At the r2SCAN+rVV10 level, one triplet O2 molecule in borosilicate glass with an atomic ratio B:Si = 4:15 (modeled as Si30B8O72) (at one cell's bottleneck, in a ring of 8 Si, 2 B and 10 O atoms, centred 1.85 Å from the nearest atom of the undisturbed glass, closest contact O to O 2.44 Å, at the transition state) (remark: the glass is a bond-switching model; the search can miss sites where the gas takes an electron or reacts) shows a largest harmonic wavenumber of the guest species with the host immobilized of 1620 cm^-1, a harmonic wavenumber ν̃ of the 2nd highest guest mode in a rigid glass matrix of 280 cm^-1, a 3rd highest harmonic normal-mode frequency of the gas species with the glass network fixed of 260 cm^-1, a rigid-host harmonic frequency ω of guest mode 4 (in descending order of frequency) of 120 cm^-1 and a rigid-host harmonic frequency ω of guest mode 5 (in descending order of frequency) of 80 cm^-1.